At the r²SCAN level, Rb2MoSe4 (space group Pnma) shows an optical dielectric constant of 5.00.